{"formula": "monoclinic Al2Pt3Cu3Ni2", "sg": "#6", "xc": "MACE-MPA-0 (machine-learned potential)", "remark": "without LO-TO splitting", "highest Γ-point phonon frequency [1/cm]": 429}
{"formula": "tetragonal In8Cu2AuNi", "sg": "#139", "xc": "hybrid DFT (HSE06)", "remark": "without LO-TO splitting", "highest Γ-point phonon frequency [1/cm]": 184}
{"formula": "hexagonal Hg5Pt", "sg": "#189", "xc": "MACE-MPA-0 (machine-learned potential)", "remark": "doubtful: it relaxed to a cell whose proportions differ from the given one's by over 8%; without LO-TO splitting", "highest Γ-point phonon frequency [1/cm]": 111}
{"formula": "orthorhombic NbZr3CN3", "sg": "#38", "xc": "PET-OMat-S (machine-learned potential)", "remark": "without LO-TO splitting", "highest Γ-point phonon frequency [1/cm]": 610}
{"formula": "tetragonal YTeSe2O", "sg": "#129", "xc": "MACE-MPA-0 (machine-learned potential)", "remark": "without LO-TO splitting", "highest Γ-point phonon frequency [1/cm]": 425}
{"formula": "trigonal Mn2GeI6", "sg": "#162", "xc": "r2SCAN+rVV10", "remark": "without LO-TO splitting", "highest Γ-point phonon frequency [1/cm]": 182}
{"formula": "tetragonal TiZrHf6O2", "sg": "#123", "xc": "SevenNet-l3i5 (machine-learned potential)", "remark": "without LO-TO splitting", "highest Γ-point phonon frequency [1/cm]": 495}
{"formula": "cubic RhLuLiSb", "sg": "#216", "xc": "SevenNet-0 (machine-learned potential)", "remark": "without LO-TO splitting", "highest Γ-point phonon frequency [1/cm]": 342}